Simulation summary

| formula | symmetry | case | method | remark | result | expt. |
|---|---|---|---|---|---|---|
| CsCl-type SiRu | Pm3̄m | - | r²SCAN | - | electronic density of states near the Fermi level (within about 0.4 eV) 0.129 states/eV per atom | - |
| Pb3HgSeTe3 | Amm2 | (010) surface, 18.2 Å film | rSCAN | - | electron affinity 4.17 eV | - |
| ordered In₀.₅Al₀.₅P | P4̄m2 | neutral vacant In site, 32 atoms per supercell | GGA-PBE | doubtful: the moment doesn't fit the electron count, so bands are partly filled on this k-mesh | total spin magnetic moment of the cell 0.765 μ_B; maximum local spin moment 0.067 μ_B | - |
| 3R-gallium selenide | - | 2D sheet, 1 monolayer | GGA-PBE | - | electron affinity 3.83 eV | GaSe (phase not stated): electron affinity = 3.35 eV |
| wurtzite aluminum phosphide | P6₃mc | - | HSE | - | computed maximum gap around the Fermi energy 2.776 eV; computed E_LUMO − E_HOMO 2.776 eV | AlP (phase not stated): band gap = 2.45 eV (approximate) |
| NaNCO(112̄0) | R3m | film 3.5 angstroms in thickness | HSE06@PBE | - | electron affinity 1.35 eV | - |
| rutile ruthenium dioxide | - | - | DFT-LDA | - | electronic density of states near the Fermi level (within about 0.4 eV) 0.699 states/eV per atom | - |
| Si₂CO₆ | C2 | neutral interstitial H atom, 36 atoms per supercell | GGA-PBE | - | maximum displacement of a host atom from its unrelaxed position 0.977 Å | - |